First-principles data

Task: estimate the HSE06 result for a (10-10) slab of ReBe2 (P6_3/mmc) (7.5 Å thick).
Answer: vacuum work function 4.64 eV

Task: estimate the HSE06 result for a (010) slab of Ir3Ti4 (P-1) (11.5 Å thick).
Answer: vacuum work function 4.02 eV

Task: estimate the HSE06 result for a (10-10) slab of RuMgAs (P-62m) (5.8 Å thick).
Answer: vacuum work function 4.07 eV

Task: estimate the HSE06 result for a (11-20) slab of CuAuV4C2 (P-6m2) (5.8 Å thick).
Answer: vacuum work function 3.98 eV

Q: What does PBEsol give for a (101) slab of Al4Ta2Zr (I4/mmm) (12.6 Å thick)?
A: The vacuum work function is 4.57 eV.

Q: What does PBEsol give for a (101) slab of Al4CuMo (P4/mmm) (6.7 Å thick) (remark: doubtful: the cells may differ in a second way, such as a distortion that only some of them made, so their differences needn't come from the stated change)?
A: The vacuum work function is 4.31 eV.

Q: What does BEEF-vdW give for a (11-20) slab of Ni3Ba (R-3m) (12.2 Å thick)?
A: The vacuum work function is 3.17 eV.

Q: What does HISS give for the (11-20) surface of Mg2NiSi (P63/mmc) (6.1 Å film)?
A: The vacuum work function is 4.05 eV.

Task: estimate the rVV10+SOC result for a thin (0001)-oriented layer of Cu4Co (roughly 10 Å in thickness, a {111} face of the cubic parent, outermost copper substituted with silver).
Answer: vacuum work function 4.90 eV

Q: What does LDA give for a (11-20) slab of SnIn (P-6m2) (19.4 Å thick) (remark: doubtful: the cells may differ in a second way, such as a distortion that only some of them made, so their differences needn't come from the stated change)?
A: The vacuum work function is 4.03 eV.

Task: estimate the r2SCAN+rVV10 result for a (010) slab of In2Ni2Ca (C2/m) (9.9 Å thick).
Answer: vacuum work function 3.88 eV

Q: What does PBEsol give for a (110) slab of AlAg4La5 (P4/mmm) (10.6 Å thick)?
A: The vacuum work function is 2.85 eV.